DFT results

When amorphous Ge26Te49S25 is calculated with r²SCAN+rVV10 (remark: a learned potential made the glass; its conductivities tend to be high), the Cahill-Pohl minimum thermal conductivity at 300 K is 0.27 W/(m K), the Cahill-Pohl minimum thermal conductivity at high temperature is 0.28 W/(m K), the longitudinal speed of sound is 2.36 km/s and the transverse speed of sound is 1.33 km/s. When amorphous Si77N18C5 at 2.630 g/cm³ is calculated with r²SCAN+rVV10 (remark: a learned potential made the glass), the Cahill-Pohl minimum thermal conductivity at 300 K is 1.2 W/(m K), the Cahill-Pohl minimum thermal conductivity at high temperature is 1.6 W/(m K), the longitudinal speed of sound is 8.39 km/s and the transverse speed of sound is 4.73 km/s. We ran r²SCAN+rVV10 on glassy Si₀.₇₈H₀.₁₆N₀.₀₆ (2.285 g/cc) (remark: a learned potential made the glass) and found that its Cahill-Pohl minimum thermal conductivity at 300 K is 1.1 W/(m K), its Cahill-Pohl minimum thermal conductivity at high temperature is 1.4 W/(m K), its longitudinal speed of sound is 7.41 km/s and its transverse speed of sound is 4.21 km/s. We ran r²SCAN+rVV10 on glassy Ta₀.₅₂Hf₀.₄₈O₂.₂₆ (remark: a learned potential made the glass) and found that its Cahill-Pohl minimum thermal conductivity at 300 K is 0.82 W/(m K), its Cahill-Pohl minimum thermal conductivity at high temperature is 0.89 W/(m K), its longitudinal speed of sound is 4.21 km/s and its transverse speed of sound is 2.30 km/s. When glassy B₀.₇N₀.₃ (2.633 g/cc) is calculated with r²SCAN+rVV10 (remark: a learned potential made the glass), the Cahill-Pohl minimum thermal conductivity at 300 K is 1.9 W/(m K), the Cahill-Pohl minimum thermal conductivity at high temperature is 4.1 W/(m K), the longitudinal speed of sound is 12.7 km/s and the transverse speed of sound is 7.74 km/s. We ran r²SCAN+rVV10 on glassy Ge₂₈Se₁₀Te₆₂ (remark: a learned potential made the glass; its conductivities tend to be high) and found that its Cahill-Pohl minimum thermal conductivity at 300 K is 0.24 W/(m K), its Cahill-Pohl minimum thermal conductivity at high temperature is 0.24 W/(m K), its longitudinal speed of sound is 2.19 km/s and its transverse speed of sound is 1.18 km/s. We ran r²SCAN+rVV10 on glassy Al₀.₆₁Li₀.₂Sr₀.₁₉O₁.₂₀₅ (remark: a learned potential made the glass) and found that its Cahill-Pohl minimum thermal conductivity at 300 K is 1.1 W/(m K), its Cahill-Pohl minimum thermal conductivity at high temperature is 1.4 W/(m K), its longitudinal speed of sound is 6.19 km/s and its transverse speed of sound is 3.46 km/s. When glassy Ga₈In₂₀S₆₆Se₆ is calculated with r²SCAN+rVV10 (remark: a learned potential made the glass; its conductivities tend to be high), the Cahill-Pohl minimum thermal conductivity at 300 K is 0.42 W/(m K), the Cahill-Pohl minimum thermal conductivity at high temperature is 0.43 W/(m K), the longitudinal speed of sound is 3.19 km/s and the transverse speed of sound is 1.76 km/s. We ran r²SCAN+rVV10 on amorphous Pb48Te52 oxide (remark: a learned potential made the glass) and found that its Cahill-Pohl minimum thermal conductivity at 300 K is 0.37 W/(m K), its Cahill-Pohl minimum thermal conductivity at high temperature is 0.38 W/(m K), its longitudinal speed of sound is 2.34 km/s and its transverse speed of sound is 1.23 km/s. We ran r²SCAN+rVV10 on glassy P₁₃S₇₉Sb₈ (remark: a learned potential made the glass; its conductivities tend to be high) and found that its Cahill-Pohl minimum thermal conductivity at 300 K is 0.32 W/(m K), its Cahill-Pohl minimum thermal conductivity at high temperature is 0.32 W/(m K), its longitudinal speed of sound is 2.60 km/s and its transverse speed of sound is 1.34 km/s. We ran r²SCAN+rVV10 on glassy Ge₁₆Sb₂₀Se₆₄ (remark: a learned potential made the glass; its conductivities tend to be high) and found that its Cahill-Pohl minimum thermal conductivity at 300 K is 0.26 W/(m K), its Cahill-Pohl minimum thermal conductivity at high temperature is 0.26 W/(m K), its longitudinal speed of sound is 2.19 km/s and its transverse speed of sound is 1.19 km/s. When amorphous Sn79In21 oxide is calculated with r²SCAN+rVV10 (remark: a learned potential made the glass), the Cahill-Pohl minimum thermal conductivity at 300 K is 0.97 W/(m K), the Cahill-Pohl minimum thermal conductivity at high temperature is 1.1 W/(m K), the longitudinal speed of sound is 5.27 km/s and the transverse speed of sound is 2.70 km/s. We ran r²SCAN+rVV10 on glassy Zr₀.₈₃Hf₀.₁₇O₂ (remark: a learned potential made the glass) and found that its Cahill-Pohl minimum thermal conductivity at 300 K is 1.0 W/(m K), its Cahill-Pohl minimum thermal conductivity at high temperature is 1.2 W/(m K), its longitudinal speed of sound is 5.69 km/s and its transverse speed of sound is 3.00 km/s. When glassy Ge₂₂Sb₁₈Se₆₀ is calculated with r²SCAN+rVV10 (remark: a learned potential made the glass; its conductivities tend to be high), the Cahill-Pohl minimum thermal conductivity at 300 K is 0.28 W/(m K), the Cahill-Pohl minimum thermal conductivity at high temperature is 0.28 W/(m K), the longitudinal speed of sound is 2.35 km/s and the transverse speed of sound is 1.29 km/s. We ran r²SCAN+rVV10 on glassy Ti₀.₃₉Si₀.₃₇Hf₀.₂₄O₂ (remark: a learned potential made the glass) and found that its Cahill-Pohl minimum thermal conductivity at 300 K is 1.0 W/(m K), its Cahill-Pohl minimum thermal conductivity at high temperature is 1.1 W/(m K), its longitudinal speed of sound is 5.32 km/s and its transverse speed of sound is 2.90 km/s. We ran r²SCAN+rVV10 on glassy C₀.₄₆Si₀.₂₂H₀.₁₈N₀.₁₄ (2.382 g/cc) (remark: a learned potential made the glass) and found that its Cahill-Pohl minimum thermal conductivity at 300 K is 1.7 W/(m K), its Cahill-Pohl minimum thermal conductivity at high temperature is 2.6 W/(m K), its longitudinal speed of sound is 9.78 km/s and its transverse speed of sound is 5.70 km/s.